r2SCAN+rVV10 predicts that Cu3PSeS3 in Pc, #7 has a ΔE_f of -0.33 eV/atom. r2SCAN gives hcp ruthenium in P6_3/mmc, #194 a ΔE_f of 0.00 eV/atom. r2SCAN gives BaLa2S4 in I-42d, #122 a ΔE_f of -2.49 eV/atom. r2SCAN predicts that CuUNS in P4/nmm, #129 has a ΔE_f of -1.24 eV/atom.